Calculated properties

formula, system, method, remark, result
a regular Si-O bond near the interface of monoclinic HfO2(001) on amorphous SiO2, "0.6 Å into the amorphous SiO2 from interface 2, total charge 0, reaction: Si-O + H2 → Si-H + H-O", r²SCAN + transition-state theory with a kT/h prefactor, one path at one site in one model; the bonds that change differ from those named; not checked against measurements, "base-10 logarithm of the zero-point-corrected forward rate in s⁻¹ at 125 °C -27.1; base-10 logarithm of the zero-point-corrected forward rate in s⁻¹ at 400 °C -10.5; log10 kr (s⁻¹, ZPE-corrected, T = 125 °C) 3.2; log10 kr (s⁻¹, ZPE-corrected, T = 400 °C) 7.4"
SiO2 on Si(001), "Si dangling bond (backed by three Si, a model of the Pb1 centre) near the interface, 0.6 Å into the Si from interface 2, total charge 0, reaction: Si-H + H2S → Si-SH + H2", RPBE + transition-state theory with a kT/h prefactor, one path at one site in one model; the reactants have a lower arrangement; not checked against measurements, base-10 logarithm of the zero-point-corrected forward rate in s⁻¹ at 125 °C -1.2; base-10 logarithm of the zero-point-corrected forward rate in s⁻¹ at 400 °C 4.8
"unsaturated Si bond on an Si atom bonded to one Ge, one O and one Si near the interface of HfO2/SiO2 on Si0.5Ge0.5(001) with the in-plane lattice constant of Si", "0.7 Å into the Si0.5Ge0.5 from interface 1, the upper (001) face of Si0.5Ge0.5 against SiO2, total charge +1, reaction: Si-H + H in a bond of the channel → bare Si + H2", HISS + transition-state theory with a kT/h prefactor, one path at one site in one model; the same calculation in HSE06 missed its lab check, "base-10 logarithm of the zero-point-corrected forward rate in s⁻¹ at 125 °C 1.9; base-10 logarithm of the zero-point-corrected forward rate in s⁻¹ at 400 °C 6.7; log10 kr (s⁻¹, ZPE-corrected, T = 125 °C) 3.1; log10 kr (s⁻¹, ZPE-corrected, T = 400 °C) 7.3"
a regular Si-Si bond near the interface of SiO2 on Si0.75Ge0.25(001) strained to Si, "1.6 Å into the Si0.75Ge0.25 from interface 1, total charge 0, reaction: Si-Si + H2S → Si-SH + H-Si", r²SCAN + transition-state theory with a kT/h prefactor, "one path at one site in one model; an end point may not be fully relaxed; more than one step, with one saddle converged; the reactants have a lower arrangement; not checked against measurements", base-10 logarithm of the zero-point-corrected forward rate in s⁻¹ at 125 °C -12.4; base-10 logarithm of the zero-point-corrected forward rate in s⁻¹ at 400 °C -1.8
regular Al–O bond in the interfacial region of Al2O3 on 4H-SiC(0001), "1.3 Å into the amorphous Al2O3 from interface 1, the Si face, (0001), of 4H-SiC against Al2O3, total charge 0, reaction: Al-O + H2O → Al-OH + H-O", RPBE + transition-state theory with a kT/h prefactor, one path at one site in one model; an end point may not be fully relaxed; r2SCAN's zero-point terms may not suit the hybrids; not checked against measurements, "base-10 logarithm of the zero-point-corrected forward rate in s⁻¹ at 125 °C -1.7; base-10 logarithm of the zero-point-corrected forward rate in s⁻¹ at 400 °C 4.5; log10 kr (s⁻¹, ZPE-corrected, T = 125 °C) 8.5; log10 kr (s⁻¹, ZPE-corrected, T = 400 °C) 10.5"
intact Al–O bond close to the Al2O3/GaN(0001) interface, "1.1 Å into the amorphous Al2O3 from interface 2, the N face, (000-1), of GaN against Al2O3, total charge 0, reaction: among the atoms of Al-O + HF, a step that breaks Al-O and O-H and forms Al-O and O-H", RPBE + transition-state theory with a kT/h prefactor, "one path at one site in one model; a more direct path may be much lower; more than one step, with one saddle converged; not checked against measurements", "base-10 logarithm of the zero-point-corrected forward rate in s⁻¹ at 125 °C -12.5; base-10 logarithm of the zero-point-corrected forward rate in s⁻¹ at 400 °C -1.9; log10 kr (s⁻¹, ZPE-corrected, T = 125 °C) -8.0; log10 kr (s⁻¹, ZPE-corrected, T = 400 °C) 0.8"
"dangling bond on a Ga atom back-bonded to two Sb and one O, near the interface between Al2O3 and GaSb(001) terminated by Ga", "0.2 Å into the GaSb from interface 1, the upper cation-terminated (001) face of GaSb against Al2O3, total charge 0, reaction: Ga• + H2O → Ga-OH + H", r²SCAN+rVV10 + transition-state theory with a kT/h prefactor, "one path at one site in one model; more than one step, with one saddle converged; the released atom ends up bonded, not free; the reactants have a lower arrangement; not checked against measurements", base-10 logarithm of the zero-point-corrected forward rate in s⁻¹ at 125 °C 9.6; base-10 logarithm of the zero-point-corrected forward rate in s⁻¹ at 400 °C 11.2
near-interface As dangling bond with two As-Ga back bonds in Al2O3/As-terminated GaAs(001), "0.7 Å into the GaAs from interface 1, the upper As-terminated (001) face of GaAs against Al2O3, total charge 0, reaction: As-H → H in one of that atom's back bonds", HISS + transition-state theory with a kT/h prefactor, one path at one site in one model; the bonds that change differ from those named; not checked against measurements, base-10 logarithm of the zero-point-corrected forward rate in s⁻¹ at 125 °C -8.5; base-10 logarithm of the zero-point-corrected forward rate in s⁻¹ at 400 °C 0.5